Simulation summary

Task: estimate the r2SCAN+D4 result for a neutral sulfur-site vacancy (V_S) (next to 3 Cd and 1 Mg) in MgCd₆ZnS₈ [P-42m, #111] (32-atom cell, μi = μi(pure element)) (remark: doubtful: it includes the strain energy of another functional's geometry).
Answer: E_f 3.31 eV